Computed values

HfNbNi (Ima2) by SevenNet-0 (machine-learned potential) → cell volume per atom 16.8 Å³ per atom
MgCu2SiS4 (I-42m, #121) by PET-OMat-S (machine-learned potential) → bulk modulus B_0 76 GPa
CaZnF5 (C2/c, #15) by HSE06 → calculated band gap E_g 0.00 eV
SrCu2Al (R-3m, #166) by MS0 → cell volume per atom 21.2 Å³ per atom
Cd2OSe (Fdd2, #43) by r2SCAN → cell volume per atom 21.6 Å³ per atom
CaHe2ZrF6 (Fm-3m) by PET-MAD-S 1.6 (machine-learned potential) → cell volume per atom 15.9 Å³ per atom
Zr8Si3Ge (P422, #89) by LDA → electronic density of states near the Fermi level (within about 0.4 eV) 0.603 states/eV per atom
Ti2Nb2Ru (R-3m, #166) by MS0 → E_form -0.22 eV atom⁻¹
Hg5S2Se3 (R3m, #160) by Stillinger-Weber (force field) → elastic stiffness coefficient c44 18.67 GPa, Voigt-Reuss-Hill Poisson ratio ν_VRH 0.340, longitudinal acoustic velocity (polycrystalline average) 3.257 km s⁻¹, transverse wave speed c_T in a polycrystalline solid 1.604 km s⁻¹, Debye temperature from elastic constants 179.0 K
Au2ZnGeTe4 (I-42m, #121) by MACE-MPA-0 (machine-learned potential) → elastic stiffness coefficient c44 11.04 GPa, Voigt-Reuss-Hill Poisson ratio ν_VRH 0.401, longitudinal acoustic velocity (polycrystalline average) 2.738 km s⁻¹, transverse wave speed c_T in a polycrystalline solid 1.114 km s⁻¹, Debye temperature from elastic constants 119.1 K
B2NP (Pmc21, #26) by r2SCAN → calculated band gap E_g 1.22 eV
Mg4Pt3AuGa2 (C2), +1% biaxial strain in the (001) plane by PBEsol → electronic density of states near the Fermi level (within about 0.2 eV) 0.315 states/eV per atom, energy relative to the unstrained structure 1.821 meV/atom, average in-plane stress (σ_xx + σ_yy)/2 (tensile > 0) 1.666 GPa
Ti3Ta3C2N4 (P3m1) by r2SCAN → E_form -1.32 eV atom⁻¹
PdNi4 (I4/m, #87) by PBEsol → cell volume per atom 11.3 Å³ per atom
BeHgZn3S5 (R3m, #160) by PET-OMat-S+D3(BJ) (machine-learned potential) → E_form -0.72 eV atom⁻¹
Ca2Zn4B4ON (Cmmm) by PBEsol → bulk modulus B_0 119 GPa
Ga2AlAsN2 (P3m1, #156) by PET-MAD-S 1.6 (machine-learned potential) → minimum optical phonon frequency ω_min at the Γ point (imaginary modes negative) 88.28 cm^-1
GaGe2Bi (I-42d) by PET-OMat-S (machine-learned potential) → E_form 0.11 eV atom⁻¹
PbGeSi6 (Amm2, #38) by LDA (remark: doubtful: it includes the strain energy of another functional's geometry) → E_form 0.17 eV atom⁻¹
Li3Zn (P-6m2, #187) by MACE-MPA-0 (machine-learned potential) → cell volume per atom 17.4 Å³ per atom
full-Heusler NbFe2Al (Fm-3m, #225) by r2SCAN → minimum optical phonon frequency ω_min at the Γ point (imaginary modes negative) 247.4 cm^-1, mean κ_lat (T = 300 K) 50.64 W/(m·K), average lattice thermal conductivity of the isotopically pure crystal at room temperature 54.72 W/(m·K)
RuAsTe (P21/c, #14) by HSE06 → calculated band gap E_g 1.64 eV
Y4SeS3Te2 (C2, #5) by PBEsol → direction-averaged hole mass m_h (harmonic mean) 0.357 m_e, VRH shear modulus G 23.12 GPa, VRH Young's modulus 59.65 GPa, highest zone-center phonon frequency of the computed cell 315.0 cm^-1, excess enthalpy over a mechanical mixture of Immm Y2Se2Te and Immm Y2S2Te 4.009 meV/atom, Voigt-Reuss-Hill Poisson ratio ν_VRH 0.290
ZrRhP (F-43m, #216) by PBEsol → calculated band gap E_g 1.43 eV
GaAl3As4 (P3m1, #156) by PET-MAD-S 1.6 (machine-learned potential) → cell volume per atom 22.9 Å³ per atom
K2HgTe2 (I4/mmm, #139) by GW (G0W0@PBEsol) → onset energy of strong light absorption (abs. coeff. 10/μm) 4.187 eV, R(589 nm) 11.87 %, n(589 nm) 2.051, k at 589 nm 0.000, n(193 nm) 1.433, k at 193 nm 1.104
CoAs2 (P21/c) by PBEsol (remark: without LO-TO splitting) → highest optical phonon frequency at Γ 332 cm^-1
Ga5P2As2Sb (R3m) by r2SCAN → length of lattice vector a 4.011 Å, c lattice constant 49.23 Å, volumetric mass density 4.953 g/cm3, average nearest-neighbor distance 2.419 Å, distance from gallium to the closest atom in its first coordination shell 2.350 Å, maximum first-shell Ga–neighbour separation r_max 2.641 Å
Sr4SbCl5 (Immm, #71), on the lattice of Ba4SbCl5 by GW (G0W0@r²SCAN) → calculated band gap E_g 3.10 eV
Ga2BAlN3P (Pm, #6) by RPA@r²SCAN → E_form -0.73 eV atom⁻¹
ZnAs2 (I4122, #98) by r2SCAN → calculated band gap E_g 0.70 eV; vs experiment: ZnAs2 (P21/c): band gap 0.92 eV
Zn2Y6Ga3Si (I4mm, #107) by HSE06 → cell volume per atom 22.5 Å³ per atom